Calculations on Hf3ZrH8 (I4/mmm) with RPA@r2SCAN yield an enthalpy of mixing ΔH_mix from the I4/mmm end members ZrH₂ and HfH₂ of -0.713 meV/atom.